When Ag2TlFeS4 (I-4) (on the lattice of Ag2TlInS4) is calculated with DFT (PBEsol), the density of states within about 0.2 eV of the Fermi energy is 0.492 states/eV per atom, the near-E_F spin polarization is 17.16 % and the largest atomic spin magnetic moment is 3.147 μB.
When YGe2 (Cmcm, No. 63) (in the YSi2 lattice) is calculated with DFT (PBEsol), the density of states within about 0.2 eV of the Fermi energy is 0.401 states/eV per atom.
We ran DFT (LDA) on NbMnNiAl (F-43m, No. 216) and found that its density of states within about 0.2 eV of the Fermi energy is 0.818 states/eV per atom and its mean Fermi speed is 2.792 10⁵ m/s.
When AlW7 (P4/mmm) is calculated with TPSS, the density of states within about 0.2 eV of the Fermi energy is 0.569 states/eV per atom.
We ran DFT (r2SCAN) on Hf2FeSi (Cmcm, No. 63) and found that its density of states within about 0.2 eV of the Fermi energy is 0.409 states/eV per atom, its near-E_F spin polarization is 11.33 % and its largest atomic spin magnetic moment is 1.218 μB.
When Ti3Ru (Fm-3m) is calculated with DFT (PBEsol), the density of states within about 0.2 eV of the Fermi energy is 1.771 states/eV per atom, the mean Fermi speed is 3.099 10⁵ m/s, the largest atomic spin magnetic moment is 0.000 μB and the near-E_F spin polarization is -11.23 %.
We ran DFT (r2SCAN) on MnAl4 (I4/m, No. 87) and found that its density of states within about 0.2 eV of the Fermi energy is 0.498 states/eV per atom, its near-E_F spin polarization is -16.50 % and its largest atomic spin magnetic moment is 2.751 μB.
When ReB3 (R-3m, No. 166) is calculated with SCAN, the density of states within about 0.2 eV of the Fermi energy is 0.301 states/eV per atom.